Simulation summary

The (11-20) face of Au₆Ag₉KRb₂ [P6/mmm, no. 191] was studied in DFT-r2SCAN, where its work function equals 3.40 eV.
Within DFT-r2SCAN, the (11-20) face of Ta₄CN₃ [P-6m2, no. 187] is found to have a work function of 4.54 eV.
Within r2SCAN+rVV10, the (101) surface of Be3P2Se2 [I41/amd] is found to have a work function of 5.37 eV.
Within DFT-PBEsol, the (001) face of VNbN [P4/nmm, no. 129] is found to have a work function of 3.08 eV.
The (001) face of Pd₂CsP₂ [I4/mmm, no. 139] was studied in DFT-r2SCAN, where its work function equals 0.84 eV.
The (100) face of ReTaB [Pmma, no. 51] was studied in DFT-r2SCAN, where its work function equals 4.73 eV.
The (001) face of Hf₃Te₂ [I4/mmm, no. 139] was studied in r2SCAN+rVV10, where its work function equals 4.09 eV.
Within r2SCAN+rVV10, the (10-10) face of MgBa₃Te₂S₃ [P-62m, no. 189] is found to have a work function of 3.65 eV.
The (001) face of In₄CaNaN₄ [P2/m, no. 10] was studied in r2SCAN+rVV10, where its work function equals 3.86 eV.
The (20-21) face of Sc₃Si₅ [P-62m, no. 189] was studied in DFT-r2SCAN, where its work function equals 4.03 eV.
The (0001) face of Hf₃Mg₂N₄ [R-3m, no. 166] was studied in DFT-r2SCAN, where its work function equals 4.37 eV.
The (310) face of K₈CsBr [I4/mmm, no. 139] was studied in r2SCAN+rVV10, where its work function equals 2.16 eV.
Within DFT-r2SCAN, the (11-22) face of Al₅Ti [P6₃22, no. 182] is found to have a work function of 4.08 eV.
The (10-10) surface of W2ReC3 [P-62c] was studied in DFT-PBEsol, where its work function equals 4.94 eV.
The (0001) surface of Ni3Be2Si2 [R-3m] (no spin) was studied in DFT-r2SCAN, where its work function equals 4.90 eV.
Within DFT-PBEsol, the (110) face of In₈PbO₈ [Fm-3m, no. 225] is found to have a work function of 4.50 eV.